Crystal	System	Functional	⟨d(Mg-F)⟩ to the surface before the kick [Å]	pre-kick Bader charge of the kicked Mg [e]	Mean partial charge from Bader analysis on the fluorine attached to it before momentum transfer [e]
F-modified MgO(100) (O → 2 F, 11.4 per nm²), initially bare	recoil ejection of Mg from the surface, kick along the outward normal to the Mg atom, which has 5 Mg-F bonds to the surface and lies 0.45 Å below the highest atom, 1.41 nm² cell at 0 K	r2SCAN	1.94	1.71	-0.87